DFT results

With PBEsol, we obtain for a single Zr atom adsorbed on monolayer WS2 (remark: the same calculation in r2SCAN+rVV10 missed its lab check on metal adatoms; a closer site of lower spin may have been missed; the adatom is metastable, as it's lower once it enters or rearranges the surface) an E_ad, free-atom reference (negative for exothermic adsorption) of -2.827 eV.
Calculations on a single adatom of Mo on the W(110) substrate capped with one pseudomorphic Ru layer with r2SCAN+rVV10 (remark: this method missed its lab check on metal adatoms; the slab's magnetism may be an artefact; the clean slab's structure differs between functionals; the added element's arrangement is assumed) yield an E_ad, free-atom reference (negative for exothermic adsorption) of -7.372 eV.
Calculations on a Sn adatom on Zr(0001) with RPBE (remark: the same calculation in r2SCAN+rVV10 missed its lab check on metal adatoms; the program warned about an electronic state; the slab's magnetism may be an artefact) yield an E_ad, free-atom reference (negative for exothermic adsorption) of -3.622 eV.
Calculations on a single Ru atom adsorbed on monolayer 1T-PtSe2 with rev-vdW-DF2 (remark: the same calculation in r2SCAN+rVV10 missed its lab check on metal adatoms) yield an E_ad, free-atom reference (negative for exothermic adsorption) of -3.500 eV.
With PBEsol, we obtain for a P adatom on Au(111) (remark: not checked against measurements) an E_ad, free-atom reference (negative for exothermic adsorption) of -4.152 eV.
With PBEsol, we obtain for a single Au adatom on Al(110) (remark: the same calculation in r2SCAN+rVV10 missed its lab check on metal adatoms) an E_ad, free-atom reference (negative for exothermic adsorption) of -4.622 eV.
Calculations on a single oxygen adatom on a bare NiAl(110) surface with RPBE (remark: not checked against measurements) yield an E_ad, free-atom reference (negative for exothermic adsorption) of -5.585 eV.
With HSE06+D3(BJ)//r2SCAN+rVV10, we obtain for a single Sn atom adsorbed on monolayer MoSe2 (remark: the same calculation in r2SCAN+rVV10 missed its lab check on metal adatoms) an E_ad, free-atom reference (negative for exothermic adsorption) of -1.320 eV.
Calculations on a Sn adatom on Ni(111) with RPBE (remark: the same calculation in r2SCAN+rVV10 missed its lab check on metal adatoms) yield an E_ad, free-atom reference (negative for exothermic adsorption) of -3.676 eV.
Calculations on a single W adatom on one layer of pseudomorphic Pt on Ir(111) with r2SCAN+rVV10 (remark: this method missed its lab check on metal adatoms; the added element's arrangement is assumed) yield an E_ad, free-atom reference (negative for exothermic adsorption) of -4.702 eV.
With PBEsol, we obtain for a single W adatom on the Ru(0001) surface alloy with 25 at.% Mo in the outermost layer (remark: the same calculation in r2SCAN+rVV10 missed its lab check on metal adatoms; the added element's arrangement is assumed) an E_ad, free-atom reference (negative for exothermic adsorption) of -7.834 eV.
With PBEsol, we obtain for one Hf atom adsorbed on a monolayer of h-BN (remark: the same calculation in r2SCAN+rVV10 missed its lab check on metal adatoms) an E_ad, free-atom reference (negative for exothermic adsorption) of -1.066 eV.
Calculations on the Ru adatom on pseudomorphic 2 ML Cu/Mo(110) with PBEsol (remark: the same calculation in r2SCAN+rVV10 missed its lab check on metal adatoms; the adatom is metastable, as it's lower once it enters or rearranges the surface; the adatom is partly embedded, or the surface buckles under it; probably depends on the cell's size; functionals disagree on its spin; the added element's arrangement is assumed) yield an E_ad, free-atom reference (negative for exothermic adsorption) of -5.749 eV.
With r2SCAN+rVV10, we obtain for a single Rh adatom on a pseudomorphic Co monolayer on Rh(111) (remark: this method missed its lab check on metal adatoms; it's partly embedded in the top layer; the added element's arrangement is assumed) an E_ad, free-atom reference (negative for exothermic adsorption) of -5.232 eV.
With rev-vdW-DF2, we obtain for an isolated Ga atom on 2×1-reconstructed Si(100) with each dimer atom capped by one H (remark: the same calculation in r2SCAN+rVV10 missed its lab check on metal adatoms) an E_ad, free-atom reference (negative for exothermic adsorption) of -1.133 eV.
Calculations on a single B atom adsorbed on monolayer 1T-SnS2 with r2SCAN+rVV10 (remark: not checked against measurements; may depend on the cell and k-mesh) yield an E_ad, free-atom reference (negative for exothermic adsorption) of -5.189 eV.